DFT results

SiS2(010) on top of ZnGeAs2(100) was studied in r²SCAN+rVV10 with HSE06 band edges, where its hole barrier from SiS2 into ZnGeAs2 equals -1.94 eV and its electron barrier from ZnGeAs2 into SiS2 equals 0.918 eV.

P-3m1 ZrS2(0001) on Pm-3m TlBr(110) was studied in r²SCAN+rVV10 with HSE06 band edges, where its hole barrier from ZrS2 into TlBr equals -1.06 eV and its electron barrier from TlBr into ZrS2 equals -1.24 eV.

Within r²SCAN+rVV10 with HSE06 band edges, ZnSe(110) on top of YScO3(001) is found to have a hole barrier from ZnSe into YScO3 of 1.44 eV and an electron barrier from YScO3 into ZnSe of -2.52 eV.

C2/m Ga2O3(100) on P-4m2 AlGaAs2(100) [zincblende (110)] was studied in r²SCAN+rVV10 with HSE06 band edges, where its hole barrier from Ga2O3 into AlGaAs2 equals -3.36 eV and its electron barrier from AlGaAs2 into Ga2O3 equals -0.938 eV.

Within r²SCAN+rVV10 with HSE06 band edges, P63mc BeO(11-20) on R-3m RbSmO2(10-14), fit 2 (remark: 4f levels left out) is found to have a hole barrier from BeO into RbSmO2 of -1.90 eV and an electron barrier from RbSmO2 into BeO of 2.81 eV.

Within r²SCAN+rVV10 with HSE06 band edges, GaAs(110) on top of CuBSe2(101) is found to have a hole barrier from GaAs into CuBSe2 of 0.0722 eV and an electron barrier from CuBSe2 into GaAs of -0.967 eV.

Within r²SCAN+rVV10 with HSE06 band edges, SnO2(101) on top of ilmenite-type CaSnO3(0001) is found to have a hole barrier from SnO2 into CaSnO3 of -1.57 eV and an electron barrier from CaSnO3 into SnO2 of -3.52 eV.

Within r²SCAN+rVV10 with HSE06 band edges, SnO2(100) on top of Sr2Ta2O7(010) is found to have a hole barrier from SnO2 into Sr2Ta2O7 of -1.44 eV and an electron barrier from Sr2Ta2O7 into SnO2 of -2.94 eV.

BiOCl(001) on top of LiF(100) was studied in r²SCAN+rVV10 with HSE06 band edges, where its hole barrier from BiOCl into LiF equals 1.27 eV and its electron barrier from LiF into BiOCl equals -7.21 eV.

SrCl2(110) on top of Mg2Sn(110), fit 4 was studied in r²SCAN+rVV10 with HSE06 band edges, where its hole barrier from SrCl2 into Mg2Sn equals -5.56 eV and its electron barrier from Mg2Sn into SrCl2 equals 1.05 eV.

Within r²SCAN+rVV10 with HSE06 band edges, MgI2(0001) on top of Li2PdO2(001) is found to have a hole barrier from MgI2 into Li2PdO2 of -1.53 eV and an electron barrier from Li2PdO2 into MgI2 of -0.638 eV.

NaBr(100) on top of Sr4As2O(001) was studied in r²SCAN+rVV10 with HSE06 band edges, where its hole barrier from NaBr into Sr4As2O equals -3.03 eV and its electron barrier from Sr4As2O into NaBr equals 0.556 eV.

SnO2(100) on top of Te2O5(100), fit 2 was studied in r²SCAN+rVV10 with HSE06 band edges, where its hole barrier from SnO2 into Te2O5 equals -0.138 eV and its electron barrier from Te2O5 into SnO2 equals -0.620 eV.

Within r²SCAN+rVV10 with HSE06 band edges, LiOH(001) on top of ZnSe(100) is found to have a hole barrier from LiOH into ZnSe of -2.46 eV and an electron barrier from ZnSe into LiOH of 1.39 eV.

Within r²SCAN+rVV10 with HSE06 band edges, Fm-3m CaF2(110) on Pca21 Bi2MoO6(120) is found to have a hole barrier from CaF2 into Bi2MoO6 of -2.48 eV and an electron barrier from Bi2MoO6 into CaF2 of 3.97 eV.

B6As(01-12) on top of hexagonal GaN(10-10) was studied in r²SCAN+rVV10 with HSE06 band edges, where its hole barrier from B6As into GaN equals 0.327 eV and its electron barrier from GaN into B6As equals 0.518 eV.

Within r²SCAN+rVV10 with HSE06 band edges, NaF(100) on top of Ba2ZrO4(001) is found to have a hole barrier from NaF into Ba2ZrO4 of -3.62 eV and an electron barrier from Ba2ZrO4 into NaF of 0.601 eV.

NaCl(100) on top of SrTiN2(001) was studied in r²SCAN+rVV10 with HSE06 band edges, where its hole barrier from NaCl into SrTiN2 equals -3.11 eV and its electron barrier from SrTiN2 into NaCl equals 1.66 eV.

hexagonal BN(0001) on top of BP(111)B was studied in r²SCAN+rVV10 with HSE06 band edges, where its hole barrier from BN into BP equals -0.969 eV and its electron barrier from BP into BN equals 2.60 eV.

Within r²SCAN+rVV10 with HSE06 band edges, WS2(0001) on top of t-ZrO2(101) is found to have a hole barrier from WS2 into ZrO2 of 2.87 eV and an electron barrier from ZrO2 into WS2 of -1.31 eV.

In2Si2O7(110) on top of rhombohedral GeTe(11-20) was studied in r²SCAN+rVV10 with HSE06 band edges, where its hole barrier from In2Si2O7 into GeTe equals -3.64 eV and its electron barrier from GeTe into In2Si2O7 equals 0.433 eV.

Within r²SCAN+rVV10 with HSE06 band edges, BaF2(111) on top of Mg4Nb2O9(0001) is found to have a hole barrier from BaF2 into Mg4Nb2O9 of -2.39 eV and an electron barrier from Mg4Nb2O9 into BaF2 of 1.20 eV.

F-43m CdS(110) on P-43m Cu3NbSe4(110) was studied in r²SCAN+rVV10 with HSE06 band edges, where its hole barrier from CdS into Cu3NbSe4 equals -1.14 eV and its electron barrier from Cu3NbSe4 into CdS equals -1.18 eV.

I-42d ZnGeAs2(100) on I4/mcm AgAuF4(100) was studied in r²SCAN+rVV10 with HSE06 band edges, where its hole barrier from ZnGeAs2 into AgAuF4 equals 1.01 eV and its electron barrier from AgAuF4 into ZnGeAs2 equals -0.272 eV.